Computed values

With PBE, we obtain for La2MoO6 (R-3) a static permittivity of 26.1.
Calculations on SnWO5 (I4mm) with PBE yield a mean electron mass of 1.04 electron masses.
With MACE-MPA-0 (machine-learned potential), we obtain for MnP-type IrSi (Pnma, no. 62) (applied [100]–[010] shear of +4.5%) (remark: without LO-TO splitting) a top optical phonon of 443 cm⁻¹.
Calculations on ordered Ba₀.₅Sr₀.₅ZrO₃ (Amm2, no. 38) (+1.5% strain applied along the [010] axis) with PBEsol yield a volume of 14.5 Å³ per atom.